DFT (PBEsol) predicts that a (11-20) slab of δ-Pd2Al3 (thickness t = 4.2 Å) has a surface energy of 1.53 J/m².

DFT-LDA gives a (11-20) slab of ordered AlP0.5Sb0.5 (R3m) (thickness t = 6.2 Å) (remark: doubtful: it includes the strain energy of another functional's geometry) a surface energy of 0.78 J/m².

r2SCAN+SOC predicts that a (11-20) slab of Mg4IrPtAl2 (P-6m2) (thickness t = 10.8 Å) (remark: doubtful: it includes the strain energy of another functional's geometry) has a surface energy of 1.41 J/m².

rMS-RPBEl gives a (11-20) slab of AuInSn2 (R3m) (thickness t = 4.3 Å) (remark: doubtful: it includes the strain energy of another functional's geometry) a surface energy of 0.50 J/m².